DFT results

V3GaC in Pm-3m, #221 by HSE (remark: doubtful) → arithmetic mean of the Voigt and Reuss shear moduli 130.3 GPa, VRH Young's modulus 312.6 GPa, c11 382.3 GPa, c12 68.41 GPa, c44 115.1 GPa, Poisson's ratio (Voigt–Reuss–Hill average) 0.199
Zr4CN3 in Cmmm, #65 by HSE → calculated band gap 0.00 eV
CsCrTe2 in R3m, #160 by GGA-PBEsol → volume 31.1 A^3/atom
HfCr2TiN2 in Pm, #6 by SCAN (remark: doubtful) → net magnetic moment μ 0.36 μB/atom